Calculated properties

RbMnCl₃ (rubidium manganese trichloride) [#127], magnetic moments in a 120° spiral; LDA+U; calculated band gap: 2.85 eV
SiSe₂ (silicon diselenide) [#164]; SCAN0; calculated band gap: 1.84 eV [measured: SiSe2 (phase not stated): band gap 2.4 eV]
chalcopyrite silver aluminum selenide, +1% strain along the [001] axis, no transverse cell relaxation; HSE06 hybrid DFT; mean distance to the nearest neighbour: 2.473 Å; shortest distance from Se to its first shell of neighbours: 2.403 Å; longest distance from Se to its first shell of neighbours: 2.682 Å
Pt₇In₃ [#12], ε_[010] = -0.8%, uniaxial; DFT (PBEsol); density of states within about 0.2 eV of the Fermi level: 0.552 states/eV per atom; energy relative to the unstrained cell: 0.410 meV/atom; uniaxial stress, positive in tension: -1.011 GPa